GaAlAsSb (space group R3m) / PET-OMat-S+D3(BJ) (machine-learned potential) / ΔE$_{f}$ -0.20 eV atom⁻¹